Computed values

aqueous oxidation of the Si-Si bond of SiH2-SiH2 in the ring SiH2(SiH2)5 (a cluster model of amorphous silicon) by HO2⁻, stepwise oxidative pathway, 1 M etchant, 3 added explicit waters
functional: LC-ωPBE-D3(BJ)/SMD//B3LYP-D4
remark: this method missed its lab check
maximum Gibbs energy rise from the reactants or any minimum to a later transition state at 25 °C: 72.7 kJ/mol
log10 of the per-bond transition state theory rate in s⁻¹ at 25 °C in 1 M etchant: 0.1

IrO_ads → Ir_ads + O_ads on the (111) surface of iridium
functional: r2SCAN+rVV10//rev-vdW-DF2
remark: the same calculation in rev-vdW-DF2 missed its lab check; a much lower path may exist
activation barrier relative to the adsorbed reactant: 1.81 eV

low-density amorphous structure of InGaZnO4 at 4.75 grams per cubic centimetre, O atom (bonded to 1 Ga and 2 Zn; 3.85 Å from the defect) at an O vacancy (charge +2; the missing O was bonded to 1 Ga and 2 Zn; nearest metals Ga at 2.5 Å, Zn at 2.8 Å, Zn at 2.9 Å, In at 3.0 Å and Ga at 3.7 Å)
functional: LAK on r2SCAN geometries
remark: such values missed their lab check; a learned potential made the glass
¹⁷O NMR quadrupolar coupling parameter C_Q: 4.07 MHz

rhombohedral Al2 O3 (R-3c), corundum prototype, shear system (0001)[-1100], all other strains free to relax
functional: RPBE
true (Cauchy) shear stress when sheared by 1.4%: 1.68 GPa
true (Cauchy) shear stress when sheared by 3.5%: 4.19 GPa
true (Cauchy) shear stress when sheared by 7%: 8.25 GPa
true (Cauchy) shear stress when sheared by 10.5%: 11.9 GPa
true (Cauchy) shear stress when sheared by 14%: 14.9 GPa
true (Cauchy) shear stress when sheared by 17.5%: 16.9 GPa

O vacancy with added Cl near the amorphous Al2O3/amorphous InGa3Zn2O8 interface, 0.7 angstroms inside the Al2O3 (amorphous) from interface 1
functional: hybrid DFT (HSE06)
remark: one site in one model; not checked against measurements
chlorine binding energy (positive when bound, relative to the free atom) for a charge-conserving reaction at q = +1: 4.18 eV

In2Se3 monolayer (α-In2Se3 type), at -2% biaxial strain, uniform polarization reversal at fixed lattice, starting with the fourfold metal below and sixfold above, s is the path length over all atoms
functional: r2SCAN+rVV10
remark: not checked against measurements
energy relative to the start at s = 5.48 Å: 0 meV per 5-atom cell

electron-induced heterolytic cleavage AsI3 → AsI2⁺ + I⁻ in the gas phase
functional: r2SCAN-D4//ωB97X-D3(BJ)
remark: not checked against measurements
E_th (thermochemical, 0 K): 6.87 eV

metal-insulator-metal stack of monoclinic (010) HfO2 with (001) TiN electrodes, O atom (bonded to 3 Hf at 2.08 to 2.12 Å; 3.1 Å from the defect's centre; 4.3 Å into the monoclinic HfO2(010) from the electrode's outer plane) at N on O's site (4.3 Å into the monoclinic HfO2(010) from the electrode's outer plane) in a stack
functional: DFT (r2SCAN)
remark: one small model of the interface; the stack has a lower, rebuilt form; includes a wider rearrangement of the stack
Bader partial charge q of oxygen (ground state): -1.36 e
electron gain on the core-hole atom in bands within about 1 eV of the Fermi level: 0.00

an isolated pair of neutral Rb and Tl atoms, lowest electronic state found, relative to the separate atoms
functional: scalar-relativistic r2SCAN
remark: not checked against measurements; lacks spin-orbit coupling, which matters here
pair interaction energy at an interatomic distance of 3 Å: -0.250 eV

aqueous Cl⁻ association ([Pb(H2O)6]²⁺ + Cl⁻ = [PbCl(H2O)3]⁺ + 3 H2O)
functional: r2SCAN-D4/SMD//B3LYP-D4 with no outer waters
remark: the same calculation in ωB97M-V/SMD missed its lab check; the method's mean absolute error on like measurements is 8.8 log units
log10 K_assoc at T = 25 °C: 10.5

the gas-phase dissociative ionization e⁻ + InF3(OMe2) → InF3 + Me2O⁺ + 2 e⁻
functional: r2SCAN-D4//ωB97X-D3(BJ)
remark: not checked against measurements
E_th (thermochemical, 0 K): 10.65 eV

amorphous 5:1:3 indium-gallium-zinc oxide, O atom (bonded to 2 Ga and 1 Zn at 1.79 to 1.94 Å), defect-free quenched configuration #4
functional: r2SCAN with semicore states
remark: such values missed their lab check; a learned potential made the glass
¹⁷O NMR quadrupolar coupling parameter C_Q: 5.86 MHz

gas-phase dissociative ionization e⁻ + ZnCl2(NCMe) → ZnCl(NCMe) + Cl⁺ + 2 e⁻, NCMe: acetonitrile
functional: B2GP-PLYP-D3(BJ)//ωB97X-D3(BJ)
remark: not checked against measurements
E_th (thermochemical, 0 K): 17.45 eV

scission of SiHCH3* into SiCH3* and H* on the (011) face of IrSi terminated by Si (axes b < a < c)
functional: harmonic transition-state theory on RPBE//rev-vdW-DF2
remark: the saddle has no imaginary mode on a rigid slab
log10 k_f(200 °C) in s⁻¹: 8.9
log10 k_f(300 °C) in s⁻¹: 9.5
log10 k_f(400 °C) in s⁻¹: 10.0
log10 of the site-normalized backward rate constant in s⁻¹ at unit coverages, 300 °C: 7.9

single Co adatom on bare α-quartz SiO2(0001), closed by siloxane bridges
functional: transition-state theory on rev-vdW-DF2 with r2SCAN+rVV10's prefactor
remark: the same calculation in r2SCAN+rVV10 missed its lab check on barriers; the search for paths was incomplete; a saddle lies slightly off the traced path; only a scale, as the barrier is under 3 kT
hopping rate per path in the second easiest direction at 100 °C: 2.9e+11 s⁻¹
hopping rate per path in the second easiest direction at 250 °C: 6e+11 s⁻¹
hopping rate per path in the second easiest direction at 400 °C: 9e+11 s⁻¹

single gas-phase pair of neutral Ca and Re atoms, most stable electronic state found, E = 0 for the dissociated atoms
functional: scalar-relativistic ωB97M-V
remark: not checked against measurements
pair interaction energy at an interatomic distance of 0.3 Å: 8541.7 eV
pair interaction energy at an interatomic distance of 0.35 Å: 5708.9 eV
pair interaction energy at an interatomic distance of 0.4 Å: 3921.7 eV
pair interaction energy at an interatomic distance of 0.45 Å: 2748.2 eV
pair interaction energy at an interatomic distance of 0.5 Å: 1974.0 eV
pair interaction energy at an interatomic distance of 0.6 Å: 1090.2 eV

clean (110) surface of tungsten, (cyclopentadienyl)tris(dimethylamido)hafnium adsorbed on a full inhibitor layer of ethanol (bound by EtOH → C2H5O* + ½ H2; 6.7 per nm²), less one molecule per cell,, in-plane cell area 1.48 nm²
functional: transition-state theory on rev-vdW-DF2//r2SCAN+rVV10
remark: not checked against measurements; its electronic state is in doubt; the reference layer relaxed to a lower form; with estimated vibrations
base-10 logarithm of the rate constant for desorption of the intact molecule in s⁻¹ at 150 °C: 12.2

dissociation of adsorbed CHNH2 into adsorbed NH2 and CH on Si-terminated hexagonal MoSi2(10-11)
functional: harmonic transition-state theory on optB88-vdW//rev-vdW-DF2
remark: the same calculation in rev-vdW-DF2 missed its lab check on barriers
log10 k_f(200 °C) in s⁻¹: 7.4
log10 k_f(300 °C) in s⁻¹: 8.4
log10 k_f(400 °C) in s⁻¹: 9.2
log10 of the site-normalized backward rate constant in s⁻¹ at unit coverages, 300 °C: -2.1

aqueous H2O2 oxidation of the Ge–H bond in the SiGe model cluster Ge(SiH3)(OH)2–H, one-step oxidation pathway at c_etchant = 1 M, model with 3 additional explicit H₂O
functional: ωB97M-V/SMD//B3LYP-D4
remark: this method missed its lab check; B3LYP-D4 and ωB97M-V disagree, so the saddle may be misplaced; probably too high, as this functional overestimates saddles with a long O-O bond; ωB97M-V's barriers for Ge and SiGe are far above those from measured etch rates
maximum Gibbs energy rise from the reactants or any minimum to a later transition state at 25 °C: 162.2 kJ/mol
log10 of the per-bond transition state theory rate in s⁻¹ at 25 °C in 1 M etchant: -15.6
log k_2 (Eyring, per bond, k_2 in M⁻¹ s⁻¹, 25 °C, infinite dilution): -15.6

O-terminated TiN(111) (1 ML of O on the sites of the next N layer, with H on one third of the O atoms), Zr atom (bonded to 4 Cl, and to O of the surface) of intact adsorbed ZrCl4, 1.08 nm⁻² coverage
functional: PBEsol ΔSCF on r2SCAN+rVV10 geometries
remark: not checked against measurements; an idealized termination; less sure for a transition metal in a compound
XPS chemical shift of Zr 3d5/2 vs. Zr bonded to 4 Cl in ZrCl4(g) (adsorbate-free surface work function added): -4.10 eV

amorphous In-Ga-O with In:Ga = 2:1, Ga atom (bonded to 4 O; 2.50 Å from the defect) at interstitial H (charge -1; as H on metal; nearest metals In at 1.9 Å, In at 1.9 Å, Ga at 2.5 Å, Ga at 2.6 Å and In at 3.2 Å)
functional: HSE06 on r2SCAN geometries
remark: such values missed their lab check; a learned potential made the glass; usually not the lowest form at this charge; includes a lasting rearrangement of the glass
nuclear quadrupole coupling constant C_Q of ⁷¹Ga: 31.8 MHz

the gas-phase dissociative electron attachment e⁻ + Hnacnac → nacnac⁻ + H, parent molecule: N,N'-dimethyl-2,4-pentanediimine (enamine), nacnac: the neutral radical of the N,N'-dimethyl-2,4-pentanediiminato ligand
functional: B2GP-PLYP-D3(BJ)//ωB97X-D3(BJ)
remark: not checked against measurements
E_th (thermochemical, 0 K): 2.11 eV

the 180° domain wall on (11-20) in R3c LiTaO3, the Y wall, at +1% biaxial strain across the polar axis
functional: HSE06 on r2SCAN+rVV10 geometries
remark: not checked against measurements
E_DW: 71.2 mJ/m²
areal energy barrier for rigid domain-wall motion by one step: 15.7 mJ/m²

tetragonal (P42/nmc) HfO2 with Zn on 9.38% of the cation sites and compensating vacancies on 4.69% of the O sites, stress-free, one quasi-random Hf29Zn3O61 cell
functional: r2SCAN+rVV10
remark: the tetragonal cell is distorted, and is tetragonal only on average
mean q_B(Zn): 1.36 e
mean q_B(Hf): 2.73 e
mean q_B(O): -1.36 e

Mo(OH)* → Mo* + OH* on the Mo(321) surface
functional: harmonic transition-state theory on optB88-vdW//rev-vdW-DF2
remark: the same calculation in rev-vdW-DF2 missed its lab check on barriers
log10 k_f(200 °C) in s⁻¹: 8.0
log10 k_f(300 °C) in s⁻¹: 8.9
log10 k_f(400 °C) in s⁻¹: 9.5
log10 of the site-normalized backward rate constant in s⁻¹ at unit coverages, 300 °C: 6.6

CH2* on Al/Ni-terminated NiAl(110) precovered with 5.3 CH3/nm², slab cell with a surface area of 0.94 nm²
functional: rev-vdW-DF2
remark: this method missed its lab check on clean surfaces
E_f (vs. CH4(g), H2(g)): 1.29 eV
change in adsorbate binding energy from the clean surface (positive = weakened, negative = strengthened): -0.18 eV

aqueous Si–N bond hydrolysis in the silicon nitride model cluster Si(NH2)3-NH2 with assistance from H2PO4⁻, explicit solvation by 3 further H2O, 1 mol dm⁻³ etchant, by an associative mechanism
functional: ωB97M-V/SMD//B3LYP-D4
remark: this method missed its lab check; the change with temperature is unreliable; ωB97M-V's Si-N barriers are far below those from measured etch rates
Gibbs free energy barrier at 80 °C (largest rise from the reactants or any preceding minimum, including off-path minima): 70.0 kJ/mol
log10 of the per-bond transition state theory rate in s⁻¹ at 80 °C in 1 M etchant: 2.5
Gibbs free energy barrier at 160 °C (largest rise from the reactants or any preceding minimum, including off-path minima): 70.6 kJ/mol
log10 of the per-bond transition state theory rate in s⁻¹ at 160 °C in 1 M etchant: 4.4

2H-MoTe2 (P63/mmc) with As on 2.08% of the Te sites (5.4×10²⁰ cm⁻³), bulk layered crystal, periodic array of neutral dopants, at the undoped r2SCAN+rVV10 lattice, no spin-orbit coupling
functional: r2SCAN on r2SCAN+rVV10 geometries
remark: not checked against measurements; the sampled k-points may miss some valleys
E_V − E_F: 0.091 eV
conduction band minimum relative to the Fermi level: 0.870 eV

CH2NH(a) → CH2(a) + NH(a) on the nickel (111) surface
functional: harmonic transition-state theory on optB88-vdW//rev-vdW-DF2
remark: the same calculation in rev-vdW-DF2 missed its lab check on barriers
log10 k_f(200 °C) in s⁻¹: 5.2
log10 k_f(300 °C) in s⁻¹: 6.6
log10 k_f(400 °C) in s⁻¹: 7.6
log10 of the site-normalized backward rate constant in s⁻¹ at unit coverages, 300 °C: 1.6
log10 of the probability of reaction per surface impingement from the gas at 300 °C: -0.5

surface reaction RhCl3* + Si* ⟶ RhCl2* + SiCl* on the Rh(111) slab
functional: harmonic transition-state theory on r2SCAN+rVV10//rev-vdW-DF2
remark: the same calculation in rev-vdW-DF2 missed its lab check on barriers; the barrier may be too low, as DFT didn't follow the whole path; the slab's lower magnetic state isn't used
base-10 logarithm of the per-site forward rate constant in s⁻¹ at 200 °C and unit coverages: 9.1
base-10 logarithm of the per-site forward rate constant in s⁻¹ at 300 °C and unit coverages: 9.6
base-10 logarithm of the per-site forward rate constant in s⁻¹ at 400 °C and unit coverages: 9.9
log10 of the site-normalized backward rate constant in s⁻¹ at unit coverages, 300 °C: 6.3

the gas-phase reaction Sn(allyl)2 → Sn(allyl) + allyl
functional: CCSD(T)//PBE0-D3(BJ)
remark: not checked against measurements; the program warned about an electronic state
DH_298 (bond dissociation enthalpy): 183.8 kJ/mol

amorphous Si3N4 with 4.3 F and 4.3 NH per nm², reaction aniline → NHPh* + H* (by N-H scission, opening one of the surface's Si-N bonds), 1.16 nm² cell, gas at 10 Pa
functional: transition-state theory on r2SCAN+rVV10
remark: this method missed its lab check on sticking probabilities; its edge-sharing tetrahedra may be unusually reactive; one patch of a glass that a learned potential made; the product can fall back, so it assumes a further step that takes 1 s; the slab has a lower form
log10 of the net rate per site in s⁻¹ at 150 °C, ignoring competing reactions: -5.0
log10 of the net rate per site in s⁻¹ at 250 °C, ignoring competing reactions: -4.3
log10 of the net rate per site in s⁻¹ at 350 °C, ignoring competing reactions: -4.5
log10 of the net rate per site in s⁻¹ at 450 °C, ignoring competing reactions: -5.8